Formula; Symmetry; System; Functional; Remark; Result
wurtzite aluminum nitride; -; complex of B substituting for Al and the N self-interstitial, charge +3, Cs symmetry, local vibrational mode: the highest of 5, shared by the defect's N and B; DFT (r2SCAN); the structure may be metastable in r2SCAN; "KE(defect N)/KE(mode) 0.61; fraction of the mode's kinetic energy on one N atom 1.30 Å from the defect N atom 0.23; KE(defect B)/KE(mode) 0.13; fraction of the mode's kinetic energy on one N atom 1.35 Å from the defect N atom 0.03; inclination to the c axis of the motion of the nitrogen atom in the defect 34 degrees"
wurtzite zinc oxide; -; complex of Ag substituting for Zn and a Li interstitial, charge 0, Cs symmetry, local vibrational mode: the highest of 6; DFT (r2SCAN); -; "KE(defect Li)/KE(mode) 0.72; fraction of the mode's kinetic energy on one O atom 1.82 Å from the defect Li atom 0.14; fraction of the mode's kinetic energy on one O atom 1.83 Å from the defect Li atom 0.12; inclination to the c axis of the motion of the lithium atom in the defect 90 degrees"
wurtzite gallium nitride; -; complex of Fe substituting for Ga and Li substituting for Ga, charge -2, Cs symmetry, local vibrational mode: the 8th highest of 9, in a phonon gap; DFT (r2SCAN); -; "KE(defect Li)/KE(mode) 0.35; fraction of the mode's kinetic energy on one N atom 2.05 Å from the defect Li atom 0.19; KE(N)/KE(mode) for N at 2.02 Å from defect Li (higher ratio of 2 such atoms) 0.08; squared amplitude of the normalized mass-weighted eigenvector on a Fe atom close to the defect 0.05; kinetic energy distribution (KED) fraction for the more weakly contributing of 2 N atoms located 2.02 Å from the defect Li 0.04; inclination to the c axis of the motion of the lithium atom in the defect 88 degrees"
polar orthorhombic hafnium oxide; Pca21, orthorhombic; complex of C substituting for O and Zr substituting for Hf, charge -2, at a 4-fold site of O, C1 symmetry, local vibrational mode: the only one; DFT (r2SCAN); -; KE(defect C)/KE(mode) 0.81
BN; F-43m; C on N's site next to interstitial H, charge 0, Cs symmetry, local vibrational mode: the highest of 2, mainly a stretch of C-H; DFT (r2SCAN); -; "KE(defect H)/KE(mode) 0.93; KE(defect C)/KE(mode) 0.07; tilt of the defect H atom's oscillation direction away from ⟨100⟩ 7 degrees"
zincblende Si0.5Ge0.5; -; complex of B substituting for Ge and a Si-site vacancy, an ordered alloy, charge 0, C3v symmetry, local vibrational mode: the 2nd highest of 3, in a phonon gap; DFT (r2SCAN); may depend on the cell's size and k-points; "KE(defect B)/KE(mode) 0.41; kinetic energy fraction of the mode localised on the largest contributor of the 3 Si neighbours at 2.03 Å from the defect B 0.12; 2nd largest fractional contribution to the mode kinetic energy among the 3 Si neighbours 2.03 Å away from the B of the defect 0.11; 3rd highest kinetic energy distribution (KED) fraction among the 3 silicon atoms 2.03 Å from the defect's boron 0.10; squared amplitude of the normalized mass-weighted eigenvector on a nearby Ge atom (larger value of 2 such atoms) 0.07; fraction of the mode's kinetic energy on a nearby Ge atom (smaller contribution of 2 such atoms) 0.06"
α-quartz GeO2; P3121; Hf on Ge's site next to P on Ge's site, charge +1, C1 symmetry, local vibrational mode: the highest of 9, mainly a stretch of O-P; DFT (r2SCAN); -; "fraction of the mode's kinetic energy on one O atom 1.52 Å from the defect P atom 0.48; KE(defect P)/KE(mode) 0.34; fraction of the mode's kinetic energy on one O atom 1.53 Å from the defect P atom 0.10; inclination to the c axis of the motion of the phosphorus atom in the defect 64 degrees"
bixbyite In2O3; Ia-3; N on O's site next to Zr on In's site, charge 0, C1 symmetry, local vibrational mode: the only one; DFT (r2SCAN); -; "KE(defect N)/KE(mode) 0.72; tilt of the defect N atom's oscillation direction away from ⟨110⟩ 8 degrees"
calcium fluoride (CaF2); Fm-3m, cubic; complex of Na substituting for Ca and a H interstitial, charge 0, C2v symmetry, local vibrational mode: the highest of 4, an asymmetric F-H-F stretch; DFT (r2SCAN); -; "KE(defect H)/KE(mode) 0.96; tilt of the defect H atom's oscillation direction away from ⟨100⟩ 0 degrees"
A-type lanthanum oxide; -; complex of the O self-interstitial and the O self-interstitial, charge -2, at a 6-fold site of O, C1 symmetry, local vibrational mode: the 6th highest of 6, mostly of atoms other than the defect's O and O; DFT (r2SCAN); may lie within the host's longitudinal optical band; "fractional contribution to the mode kinetic energy from the greater contributor of 2 oxygen atoms 2.66 Å from the defect's oxygen 0.24; share of the mode's kinetic energy on an O 2.65 Å from the defect's O, the highest in share of 4 such 0.20; kinetic-energy fraction of the mode on an O neighbour 2.65 Å from the defect's O (2nd largest among 4 such O atoms) 0.06; fraction of the mode's kinetic energy on the defect O atom nearest to La 0.04; kinetic-energy fraction of the mode on an O neighbour 2.65 Å from the defect's O (3rd largest among 4 such O atoms) 0.04; fractional contribution to the mode kinetic energy from the lesser contributor of 2 oxygen atoms 2.66 Å from the defect's oxygen 0.02"
carbon (C); Fd-3m, cubic; complex of the C self-interstitial and the C self-interstitial, charge -1, C1 symmetry, local vibrational mode: the 2nd highest of 9 found about its light atoms; DFT (r2SCAN); -; "E_kin(atom)/E_kin(mode) for one C at 1.28 Å from the defect C 0.47; E_kin(atom)/E_kin(mode) for one C at 1.43 Å from the defect C 0.25; share of the mode's kinetic energy on the defect's C with the shorter distance to its nearest C 0.12; E_kin(atom)/E_kin(mode) for one C at 1.36 Å from the defect C 0.04"
diamond-cubic germanium; -; substitutional O dopant, at the measured lattice, charge -1, C2v symmetry, local vibrational mode: the 2nd highest of 2; DFT (r2SCAN); -; "KE(defect O)/KE(mode) 0.35; mode KE fraction on one Ge at 1.83 Å from defect O (higher of 2 values) 0.30; fraction of the mode's kinetic energy on a Ge atom 1.83 Å from the defect's O atom (smaller fraction of 2 such atoms) 0.30; tilt of the defect O atom's oscillation direction away from ⟨100⟩ 2 degrees"
sphalerite-type cadmium telluride; -; complex of As substituting for Te and P substituting for Te, charge +2, C1 symmetry, local vibrational mode: the 5th highest of 5 found about its light atoms, mostly of atoms other than the defect's P; DFT (r2SCAN); "the defect has a further local mode, which wasn't calculated; may lie within the host's longitudinal optical band"; "fraction of the mode's kinetic energy on one As atom 2.33 Å from the defect P atom 0.36; squared amplitude of the normalized mass-weighted eigenvector on a nearby Te atom (larger value of 2 such atoms) 0.21; fraction of the mode's kinetic energy on a nearby Te atom (smaller contribution of 2 such atoms) 0.16; squared amplitude of the normalized mass-weighted eigenvector on a nearby Cd atom (larger value of 2 such atoms) 0.07; fraction of the mode's kinetic energy on a nearby Cd atom (smaller contribution of 2 such atoms) 0.03"
HfZrO4; Pc; W on Hf's site next to interstitial H, polar orthorhombic phase, Hf and Zr in alternate (001) planes, charge +1, C1 symmetry, local vibrational mode: the highest of 3, mainly a stretch of O-H; DFT (r2SCAN); -; "KE(defect H)/KE(mode) 0.94; fraction of the mode's kinetic energy on one O atom 0.97 Å from the defect H atom 0.06"
zincblende gallium arsenide; -; complex of B substituting for Ga and a H interstitial, charge -1, C3v symmetry, local vibrational mode: the 2nd highest of 4, a bend or wag of H across its bond to B, 2-fold degenerate; DFT (r2SCAN); -; KE(defect H)/KE(mode) 0.98
B3 aluminum arsenide; -; complex of C substituting for As and a H interstitial, charge -2, C2v symmetry, local vibrational mode: the 13th highest of 14, mostly of atoms other than the defect's H and C, in a phonon gap; DFT (r2SCAN); -; kinetic energy distribution (KED) fraction for the more weakly contributing of 2 Al atoms located 1.79 Å from the defect H 0.03